Computed values

At the r2SCAN level, PrNdZn2Sb2O2 (P4mm, #99) shows an electron DOS mass m_de of 0.31 m0, an effective conduction band density of states (300 K) of 4.4e+18 per cm³, an energy offset of the second conduction band from the first of 1.00 eV, an effective mass of holes of 0.35 m0, a hole DOS effective mass of 2.6 m0 and a N_V (300 K) of 1.1e+20 per cm³. According to r2SCAN, ordered Cs0.5Na0.5HgF4 (P-1, #2) has an electron DOS mass m_de of 17 m0, an effective conduction band density of states (300 K) of 1.8e+21 per cm³, a separation between the lowest conduction band and the next one of the same spin of 2.97 eV, an effective mass of holes of 20 m0, a hole DOS effective mass of 19 m0 and a N_V (300 K) of 2.1e+21 per cm³.